Task: estimate the PET-OMat-S (machine-learned potential) result for a neutral nitrogen vacancy defect in TiN (space group P6_3/mmc) (N-rich limit, 36-atom supercell).
Answer: formation enthalpy 2.80 eV

Q: What does r²SCAN+D3(BJ) give for a neutral gallium vacancy defect in GaP (space group R-3m) (Ga-rich limit, 28-atom supercell) (remark: doubtful: it includes the strain energy of another functional's geometry)?
A: The formation enthalpy is 3.32 eV.

Task: estimate the r2SCAN result for a neutral silicon vacancy defect in chalcopyrite BeSiN2 (32-atom supercell, elemental reference states).
Answer: formation enthalpy 9.67 eV

Q: What does PBEsol give for a neutral lead vacancy defect in NbTiPb2O6 (space group P4/mmm) (30-atom supercell, elemental reference states)?
A: The formation enthalpy is -0.72 eV.

Task: estimate the MACE-MPA-0 (machine-learned potential) result for a neutral oxygen vacancy defect (4-fold site) in GaLiSiO4 (space group C2/m) (28-atom supercell, elemental reference states).
Answer: formation enthalpy 5.77 eV

Q: What does SevenNet-l3i5 (machine-learned potential) give for a neutral zirconium antisite on the hafnium site in ordered Hf0.5Zr0.5O2 (space group P2_1/m) (24-atom supercell, elemental reference states)?
A: The formation enthalpy is 0.58 eV.

Q: What does PET-OMat-S (machine-learned potential) give for a neutral Rb vacancy in Rb2PbCl6 (space group Fm-3m) (36-atom cell, from the pure elements) (remark: doubtful: the cell's symmetry or starting geometry may have kept it from a lower structure)?
A: The formation enthalpy is 4.95 eV.

Q: What does PBEsol give for a neutral Ta vacancy (6-fold site) in Ta3VO10 (space group P-4) (28-atom cell, from the pure elements)?
A: The formation enthalpy is 18.11 eV.

Q: What does MACE-MPA-0 (machine-learned potential) give for a neutral chlorine vacancy defect (site 2 of 2) in ordered Cs0.5Rb0.5O3Cl (space group R3m) (30-atom supercell, elemental reference states)?
A: The formation enthalpy is 1.51 eV.

Task: estimate the PBEsol result for a neutral oxygen interstitial in Al2NP (space group R-3m) (28-atom supercell, elemental reference states).
Answer: formation enthalpy -2.84 eV

Task: estimate the PBEsol+D3 result for a neutral zinc antisite on the tin site (site 2 of 2) in ZnSn3O4 (space group Pmm2) (32-atom supercell, elemental reference states) (remark: doubtful: it includes the strain energy of another functional's geometry).
Answer: formation enthalpy 0.65 eV

Q: What does LDA give for a neutral Mo-on-S antisite (site 3 of 3) in WMoS3Te (space group P3m1) (24-atom cell, from the pure elements) (remark: doubtful: it includes the strain energy of another functional's geometry)?
A: The formation enthalpy is 6.05 eV.

Task: estimate the PBE result for a neutral oxygen interstitial in CrB-type ZrSi (Zr-rich limit, 24-atom supercell).
Answer: formation enthalpy -2.00 eV

Q: What does LDA give for a neutral native chlorine interstitial in beta-ZrNCl (24-atom supercell, elemental reference states) (remark: doubtful: it includes the strain energy of another functional's geometry)?
A: The formation enthalpy is 2.02 eV.

Q: What does SevenNet-0 (machine-learned potential) give for a neutral oxygen vacancy defect (site 4 of 4) in PbSi3O8 (space group C2) (24-atom supercell, elemental reference states)?
A: The formation enthalpy is 2.27 eV.

Q: What does SevenNet-0 (machine-learned potential) give for a neutral iridium vacancy defect in Pd2PtIrSi4 (space group Pm) (32-atom supercell, elemental reference states)?
A: The formation enthalpy is 1.88 eV.

Q: What does r2SCAN give for a neutral germanium vacancy defect (site 1 of 2) in ordered TiSi0.625Ge0.375 (space group P2/m) (32-atom supercell, elemental reference states)?
A: The formation enthalpy is 1.83 eV.

Q: What does PBEsol give for a neutral Ti vacancy in Ti2SiGe (space group P-6m2) (36-atom cell, from the pure elements)?
A: The formation enthalpy is 2.97 eV.

Q: What does PET-OMat-S (machine-learned potential) give for a neutral chlorine vacancy defect (site 2 of 2) in ordered Cs0.5Rb0.5NiCl3 (space group P-6m2) (30-atom supercell, elemental reference states)?
A: The formation enthalpy is 1.96 eV.

Q: What does RPBE give for a neutral native silver interstitial in chalcopyrite GaAgS2 (space group I-42d) (32-atom supercell, elemental reference states) (remark: doubtful: it includes the strain energy of another functional's geometry)?
A: The formation enthalpy is 2.64 eV.

Q: What does LAK give for a neutral H interstitial in MgZnF4 (space group Cmmm) (under -2% of biaxial strain in the (001) plane ({001} on the underlying tetragonal axes), 24-atom cell, from the pure elements) (remark: doubtful: it includes the strain energy of another functional's geometry)?
A: The formation enthalpy is 2.96 eV.

Q: What does PET-OMat-S+D3(BJ) (machine-learned potential) give for a neutral Se vacancy (site 2 of 3) in Mo3WS5Se3 (space group P3m1) (36-atom cell, from the pure elements)?
A: The formation enthalpy is 2.96 eV.

Task: estimate the PBEsol result for a neutral nickel vacancy defect in MnNi2Si (space group Fm-3m) (32-atom supercell, elemental reference states).
Answer: formation enthalpy 0.72 eV

Task: estimate the rSCAN result for a neutral boron vacancy defect (site 3 of 3) in Al2B3N5 (space group R3m) (40-atom supercell, elemental reference states) (remark: doubtful: it includes the strain energy of another functional's geometry).
Answer: formation enthalpy 6.71 eV